With ωB97X-D3(BJ), we obtain for the activated complex in the gas-phase protolytic reaction between PtClF(CO)2 and HF that yields PtF2(CO)2 and HCl (reaction path with spin multiplicity 1) a bond-breaking Pt···Cl distance of 2.77 Å, a Mayer bond order (MBO) of the Pt–Cl bond being broken of 0.33, a bond-breaking H···F distance of 1.11 Å, a Mayer bond order (MBO) of the H–F bond being broken of 0.50, a Pt···F separation in the nascent bond of 2.14 Å and a MBO of the forming Pt–F bond of 0.34.

Calculations on NH3 adsorbed on Mo(321) precovered with 3.6 N(CH3)2 per nm² (1.11 nm² cell) with rev-vdW-DF2 yield a net adsorbate charge (Bader partitioning of the electron density) of 0.02 e, a change in work function due to adsorption of -0.24 eV and a top harmonic vibrational frequency of the adsorbed species of 3439 cm^-1.

With RPBE//r2SCAN+rVV10, we obtain for the reaction SiHMe3 → SiMe3* + H* (dissociative adsorption) on bare Cu(111) (0.88 nm² cell) (remark: r2SCAN+rVV10 missed its lab check on barriers) an energy barrier measured from the adsorbed state of 0.52 eV, a transition-state energy relative to the separated reactants of 0.78 eV, a reverse activation energy of 0.36 eV and an energetic span of the reaction path (largest rise from any state to a later one) of 0.78 eV.

With r2SCAN molecular dynamics, we obtain for the recoil ejection of I from the surface of Si(111), with one H on each top Si atom, then modified (H replaced by I: 7.8 per nm²) (kick along the outward normal to the I atom, which has 1 I-Si bond to the surface and is outermost, 1.15 nm² cell at 0 K, one trajectory after a recoil of 3.238 eV) a potential energy gain after 23.68 fs of 0.52 eV, a potential energy gain after 51.5 fs of 1.16 eV, a potential energy gain after 87.27 fs of 1.94 eV, a potential energy gain after 131 fs of 2.40 eV and a potential energy gain after 178.69 fs of 2.16 eV.

Calculations on antipolar ZrO2, orthorhombic, SG 61 (Pbca) (-1% biaxial strain relative to the polar phase's (011) plane, lowest-energy orientation for this phase) with LDA (remark: not checked against measurements) yield a pseudocubic short-axis length of 4.993 Å, an intermediate edge length of the pseudocubic cell of 5.028 Å and a maximum pseudocubic lattice parameter of 5.161 Å.

With r²SCAN, we obtain for the H(i)–V(Au) complex in Au (No. 225) (remark: not checked against measurements) a ΔEf relative to the most stable H site of 0.19 eV.

Calculations on a surface Hf atom (bonded to 7 O, and to O of the adsorbate; 2.3 Å below the adsorbate-free surface's top heavy atom) beside adsorbed atomic O on (-111) face of monoclinic-phase HfO2 hydroxylated to 2.3 terminal and 2.3 bridging OH nm⁻² with 2.3 coadsorbed H2O nm⁻² (coverage = 0.76/nm2) with PBEsol ΔSCF on r2SCAN+rVV10 geometries (remark: its lab check passed, but had no case like this; less sure for a transition metal in a compound) yield a ΔBE(Hf 4f7/2) vs. the substrate peak of 0.26 eV.

Calculations on the product complex of the gas-phase ligand exchange TaF5 + In(CH3)3 → Ta(CH3)F4 + In(CH3)2F (singlet) with ωB97M-V//ωB97X-D3(BJ) (remark: not checked against measurements) yield a ΔH(298 K) relative to separated reactants of -113.0 kJ/mol.

With r2SCAN molecular dynamics, we obtain for the recoil ejection of F from the surface of clean amorphous InGaZnO4 after addition of HF at 3.4 nm⁻² (6.529 eV F recoil perpendicular to and away from the surface, site 0.90 Å below the outermost atom, 1 F–In surface bond, cell area 1.16 nm², 0 K, one run) (remark: the fragment may still share charge with the slab where its flight was stopped; a learned potential made the glass) a force on F at 6.73 fs (positive back toward the surface) of 2.04 eV/Å, a force on F at 14.03 fs (positive back toward the surface) of 2.32 eV/Å, a force on F at 20.78 fs (positive back toward the surface) of 1.98 eV/Å, a force on F at 29.66 fs (positive back toward the surface) of 1.49 eV/Å, a force on F at 40.16 fs (positive back toward the surface) of 0.91 eV/Å and a force on F at 50.66 fs (positive back toward the surface) of 0.59 eV/Å.

With HSE06-D3(BJ) on r2SCAN+rVV10 geometries, we obtain for a lone Si atom on free-standing monolayer h-BN with a four-atom defect hole consisting of one B site and its three neighbouring sites (remark: barely checked against measurements) a binding energy at the most stable site (relative to the free atom, positive if bound) of 2.84 eV and an energy relative to an adatom on the pristine sheet, at its deepest site of -2.06 eV.

Calculations on Si on P's site at the P core of the 30° Shockley partial in InP (F-43m) (Burgers vector 1/6⟨112⟩, line along ⟨110⟩, glide plane (111), core structure: glide set, with its core atoms paired along the line, one defect per 16.7 Å of line) with HSE06 on r2SCAN geometries (remark: not checked against measurements) yield a thermodynamically stable defect charge state at the core, midgap Fermi level of -1 e, an equilibrium charge state q in the bulk for EF = E_VBM + Eg/2 of -1 e and a 0/-1 charge-state transition energy in the bulk crystal, away from the dislocation, referenced to the bulk valence band edge of 0.14 eV.

Calculations on an O atom (of a hydroxyl; neighbours Ga at 1.91 Å (which has 4 O), Zn at 2.02 Å (4 O), In at 2.53 Å (5 O); H at 0.975 Å; 0.98 Å from the defect) at interstitial H (charge +1; as a hydroxyl; nearest metals Ga at 2.4 Å, Zn at 2.5 Å, Ga at 2.9 Å, In at 3.0 Å and In at 3.0 Å) in a-In–Ga–Zn–O with cation ratio In:Ga:Zn = 1:3:2 (1 eV broadening, energies calibrated against the measured ZnO peak) with r2SCAN with a full core hole (remark: such values missed their lab check; a learned potential made the glass) yield an O K-edge absorption onset at a cross section of 0.25 Mb of 534.19 eV, an O K-edge XAS intensity-weighted average energy (IWAE, 528–548 eV) of 539.23 eV and an oxygen K-shell absorption peak energy Ep (only peak) of 537.1 eV.

Calculations on the O(P)–H(i) complex in zinc-blende GaP (No. 216) (charge +2, Cs symmetry, local vibrational mode: the 2nd highest of 4, a bend or wag of H across its bond to O) with r²SCAN yield a ν_harm of 989 cm^-1, a harmonic mode frequency ω (64-site supercell, Brillouin zone sampled at one point) of 999 cm^-1, a harmonic wavenumber with deuterium substituted for the hydrogen atom of the defect of 716 cm^-1 and an ω_harm (¹⁶O→¹⁸O at defect O) of 987 cm^-1.

Calculations on the sublimation Al3(C6H18PSi2)3H6(s) → Al3(C6H18PSi2)3H6(g) (C6H18PSi2 has SMILES C[Si](C)(C)[P-][Si](C)(C)C) (molecular crystal, space group P63) with rev-vdW-DF2 (remark: this method missed its lab check on differences between like compounds; probably too high, as the crystal has no thermal expansion or disorder) yield a solid-to-vapor entropy change at 1 bar and 298 K of 266 J/(mol K).

With ωB97M-V/SMD//B3LYP-D4, we obtain for aqueous Si–N bond cleavage in SiF3-NHSiH3 (Si3N4 cluster model) by H2O with the assistance of H3PO4 (extra explicit waters: 3, etchant: 1 M, mechanism: associative) (remark: this method missed its lab check; ωB97M-V's Si-N barriers are far below those from measured etch rates) a ΔG‡ component at 25 °C from the electronic energy in vacuum of 97.1 kJ/mol, an implicit solvation term in ΔG‡ (25 °C) of -59.9 kJ/mol, a ΔZPE term of the free-energy barrier ΔG‡ at 25 °C of -2.6 kJ/mol and an entropic barrier −TΔS‡ at 25 °C of 11.2 kJ/mol.

With LAK on r2SCAN geometries, we obtain for an In atom (bonded to 6 O; to 5 O without the defect; 3.38 Å from the defect) at an O vacancy holding two H (charge +2; as one H on metal and a hydroxyl; the missing O was bonded to 1 In and 2 Zn; nearest metals Zn at 1.7 Å, In at 2.1 Å, Zn at 2.5 Å, In at 3.4 Å and In at 3.5 Å) in amorphous In-Zn mixed oxide with a molar In-to-Zn ratio of 2:1 (remark: such values missed their lab check, which had only other elements; a learned potential made the glass) a C_Q(¹¹⁵In) of -284 MHz.